Within r2SCAN+rVV10, Cs2HgSiTe4 (space group C2/c, monoclinic) is found to have an atomic volume of 40.4 A^3/atom.

Within r2SCAN+rVV10, the (001) surface of In3AsSe3 (space group Cm) (remark: perhaps lowered by a distortion) is found to have a surface energy σ of 0.57 J/m².

ordered NaGa0.5Al0.5Sn2 (space group P21, monoclinic) (temperature: 900, bands: hse06, carriers: electrons, doping: 19) was studied in phonons at Γ and the response to a field (r2SCAN), where its ε_s (AMSET input) equals 24.1 and its effective polar optical phonon energy ħω_po equals 13 meV.

Within r2SCAN, Reuss's bound at 300 K, Zr5Fe24 (space group I-43m, cubic) is found to have a r2SCAN Reuss-averaged bulk modulus at room temperature of 141.1 GPa.